DFT results

* clean (001) face of HfO₂ in the monoclinic phase, surface Hf atom (bonded to 4 O, and to F of the adsorbate; 0.8 Å below the adsorbate-free surface's top heavy atom) beside reacted HF (split into F (on Hf) and H (on O)), coverage 0.95 per nm²: r2SCAN on r2SCAN+rVV10 geometries (remark: the surface is metastable, as it has a lower form; other products may be lower) Bader effective charge of hafnium in the ground state 2.58 e, atoms-in-molecules (AIM) charge on Hf with the core vacancy present and its charge counted 2.75 e